Computed values

DFT (PBEsol) run on tetragonal Ba2CuHgO4 [P4/mmm, No. 123], neutral V_O (5-fold site), 32-atom supercell finished: average outward relaxation of the first-neighbor shell around the defect = -0.122 Å, largest atomic shift in the host crystal = 0.134 Å
PBE+D3(BJ) run on monoclinic HfS2Se2Sn [Pm, No. 6], neutral Se_S (next to 1 Hf and 2 Sn), 24-atom supercell finished: average outward relaxation of the first-neighbor shell around the defect = 0.025 Å, largest atomic shift in the host crystal = 0.077 Å